| Compound | Symmetry | Case | Method | Calculated band gap [eV] |
|---|---|---|---|---|
| Au2In | I4/mcm | (101) surface, 13.6 Å film | HSE12s | 0.00 |
| CdSnBi2 | I-42d | (110) surface, 4.7 Å film | r2SCAN | 0.66 |
| monoclinic ordered GaTe₀.₂₅Se₀.₂₅S₀.₅ | Pm | 2D slab, N = 3 layers | HISS | 2.14 |
| orthorhombic BaPdZn₂ (001) surface | Cmcm | film thickness 11.3 Å | r²SCAN+SOC | 0.00 |
| Re2S3Se | P-1 | sheet, 1 layer | r²SCAN+D3(BJ) | 1.38 |
| tetragonal Ir₃MgNb₂ | P4/mmm | - | HSE06 | 0.00 |
| orthorhombic ordered SrBa₁.₅Ca₀.₅NSb | Fmmm | - | CAM-B3LYP | 3.03 |
| Pd3AuSn | - | (001) film, about 9 Å thick (on the ordered crystal's own axes) | mTASK | 0.00 |
| tetragonal BeCd₃S₄ (100) surface | I4̄2m | film thickness 14.0 Å | LDA | 0.65 |
| trigonal HgTe₃Zn₂ (112̄0) surface | P3m1 | film thickness 8.8 Å | HSE06@PBE | 1.97 |
| SrMgPd4Sn2 | R-3m | (11-20) surface, 4.5 Å film | HSE12s | 0.00 |
| SnGe3Se8 | C2 | - | PBEsol | 1.25 |